crystal & symmetry & system & method & remark & result \\
\hline
AgAlTe2 & Pmn21 & - & r2SCAN+SOC & - & E_form -0.35 eV atom⁻¹ \\
As4Ga3In2Sb & R3m & on the lattice of In2Ga3P4Sb & GGA-PBEsol & without LO-TO splitting & highest-frequency Γ mode without LO–TO splitting 284 1/cm \\
Mg2Cd3SSe4 & R3m & - & GGA-PBEsol & - & hole effective mass mh* harmonically averaged over directions 0.320 mₑ; Hill shear modulus 15.59 GPa; Young's modulus E in the Hill approximation 42.47 GPa; elastic constant C11 77.67 GPa; elastic constant C12 41.13 GPa \\
AlInTe4Zn & I-4 & - & GGA-PBEsol & - & electron effective mass m* 0.29 mₑ \\
Ag2Au4CdZn & I4/mmm & +3% uniaxial strain along [110] & GGA-PBEsol & - & density of states N(E) averaged over approximately EF ± 0.2 eV 0.294 states/eV per atom; total energy per atom referenced to zero strain 1.451 meV/atom; longitudinal stress in uniaxial tension (+) or compression (−) 1.002 GPa \\
AcCsSeTe & R3m & +0.5% uniaxial strain along [11-20] & r²SCAN & - & static relative permittivity 11.0 \\
BiCdNa & F-43m & - & r²SCAN & - & average volume per atom 29.8 Å³ per atom \\
AuF6Ta & P42/mcm & - & rSCAN & doubtful: it includes the strain energy of another functional's geometry & E_form -2.71 eV atom⁻¹ \\
CsSiH3 & P21/m & - & SCAN+rVV10 & - & calculated minimum vertical band gap 2.338 eV \\
N3Sc2Zr & Immm & -1.5% uniaxial strain along [010], other dimensions held & GGA-PBEsol & without LO-TO splitting & highest-frequency Γ mode without LO–TO splitting 556 1/cm \\
O4ScV & Cmcm & - & r²SCAN & - & relative energy E_rel (reference: I41/amd structure) 15.96 meV/atom \\
K2CuIrH6 & P-3m1 & +0.5% biaxial strain in the (0001) plane & HSE & - & calculated band gap 3.24 eV \\